{"formula": "m-HfO₂", "case": "Nb–Sn complex (Nb_Hf–Sn_Hf), charge 0, spin 1/2, about C1 symmetry, nucleus: O with 1 Nb at 1.98 Å, 1 Hf at 2.09 Å and 1 Sn at 2.12 Å, 1.98 Å from the atom with the most spin", "xc": "HSE06", "isotropic ¹⁷O hyperfine coupling a [MHz]": 4.33, "axial ¹⁷O hyperfine coupling b (A∥ = a + 2b) [MHz]": 1.71, "net spin on the atom (in its Voronoi cell) [electrons]": 0.017, "net s spin on the atom (in its PAW sphere) [electrons]": -0.001, "net p spin on the atom (in its PAW sphere) [electrons]": -0.012}
{"formula": "α-Al₂O₃", "sg": "R3̄c, #167", "case": "Ag at the Al position, charge +1, spin 1/2, about C1 symmetry, nucleus: O with 3 Al at 1.91 to 2.06 Å and 1 Ag at 2.00 Å, 2.0 Å from the atom with the most spin", "xc": "DD-PBE0 on HSE06 geometries", "isotropic ¹⁷O hyperfine coupling a [MHz]": -13.1, "axial ¹⁷O hyperfine coupling b (A∥ = a + 2b) [MHz]": -7.33, "quadrupole coupling eQVzz/h of ¹⁷O [MHz]": -7.13, "net spin on the atom (in its Voronoi cell) [electrons]": 0.036}
{"formula": "monoclinic ZrO₂", "sg": "P2₁/c, #14", "case": "Nb–H complex (Nb_Zr–Hᵢ), charge -1, spin 1/2, about C1 symmetry, nucleus: O with 2 Zr at 2.02 to 2.10 Å, 1 Nb at 2.10 Å and 1 H at 2.13 Å, 2.1 Å from the atom with the most spin", "xc": "r²SCAN on HSE06 geometries", "remark": "in a test radical the isotropic part was over 25% off the all-electron value", "isotropic ¹⁷O hyperfine coupling a [MHz]": -0.90, "axial ¹⁷O hyperfine coupling b (A∥ = a + 2b) [MHz]": -3.28}
{"formula": "argutite (GeO₂)", "case": "Al–vacancy complex (Al_Ge–V_O), charge 0, spin 1/2, about C2v symmetry, nucleus: O with 3 Ge at 1.88 to 1.91 Å, 3.28 Å from the atom with the most spin, mean of 4 alike", "xc": "HSE06", "remark": "this charge is never the stable one", "isotropic ¹⁷O hyperfine coupling a [MHz]": -6.01, "axial ¹⁷O hyperfine coupling b (A∥ = a + 2b) [MHz]": -1.22, "quadrupole coupling eQVzz/h of ¹⁷O [MHz]": 7.92, "field-gradient asymmetry η": 0.07, "net spin on the atom (in its Voronoi cell) [electrons]": 0.007, "net s spin on the atom (in its PAW sphere) [electrons]": 0.001}
{"formula": "tetragonal SrTiO3", "sg": "I4/mcm", "case": "Tc on Ti's site, charge 0, spin 3/2, about C1 symmetry, nucleus: O with 2 Ti at 1.88 to 2.04 Å and 2 Sr at 2.66 to 2.70 Å, 4.4 Å from the atom with the most spin", "xc": "HSE06", "remark": "some of the distortion may be the host's own", "isotropic ¹⁷O hyperfine coupling a [MHz]": -0.22, "axial ¹⁷O hyperfine coupling b (A∥ = a + 2b) [MHz]": -0.37, "quadrupole coupling eQVzz/h of ¹⁷O [MHz]": -1.03, "field-gradient asymmetry η": 0.20, "net spin on the atom (in its Voronoi cell) [electrons]": 0.005, "net p spin on the atom (in its PAW sphere) [electrons]": 0.004}
{"formula": "periclase (MgO)", "case": "Ti–vacancy complex (Ti_Mg–V_O), charge -1, spin 3/2, about C4v symmetry, nucleus: O with 5 Mg at 2.01 to 2.12 Å and 1 Ti at 2.24 Å, 2.24 Å from the atom with the most spin, mean of 4 alike", "xc": "PBEsol on HSE06 geometries", "remark": "not a gapped ground state in this method", "isotropic ¹⁷O hyperfine coupling a [MHz]": -1.00, "axial ¹⁷O hyperfine coupling b (A∥ = a + 2b) [MHz]": 1.35, "quadrupole coupling eQVzz/h of ¹⁷O [MHz]": 0.39, "net spin on the atom (in its Voronoi cell) [electrons]": 0.066}
{"formula": "β-Ga₂O₃", "sg": "C2/m, #12", "case": "Be–vacancy complex (Be_Ga–V_Ga), charge -1, spin 1/2, on the Ga site with 4 O at a mean 1.84 Å and the Ga site with 6 O at a mean 2.00 Å, about C1 symmetry, nucleus: O with 1 O at 1.30 Å and 1 Ga at 2.20 Å, with the most spin", "xc": "PBEsol on HSE06 geometries", "remark": "this charge is never the stable one; the ground state is unsure", "isotropic ¹⁷O hyperfine coupling a [MHz]": -20.6, "axial ¹⁷O hyperfine coupling b (A∥ = a + 2b) [MHz]": -79.2, "quadrupole coupling eQVzz/h of ¹⁷O [MHz]": 14.1, "net spin on the atom (in its Voronoi cell) [electrons]": 0.471}
{"formula": "HfZrO4", "sg": "Pc", "case": "C on O's site next to Sc on Hf's site, polar orthorhombic phase, Hf and Zr in alternate (001) planes, charge +2, spin 1/2, on the O site with 1 Hf and 2 Zr at a mean 2.11 Å, about C1 symmetry, nucleus: O with 1 C at 1.41 Å, 2 Zr at 2.19 to 2.35 Å and 1 Hf at 2.25 Å, 1.41 Å from the atom with the most spin", "xc": "PBEsol on HSE06 geometries", "isotropic ¹⁷O hyperfine coupling a [MHz]": -3.31, "axial ¹⁷O hyperfine coupling b (A∥ = a + 2b) [MHz]": -10.8, "quadrupole coupling eQVzz/h of ¹⁷O [MHz]": -6.00, "net spin on the atom (in its Voronoi cell) [electrons]": 0.067}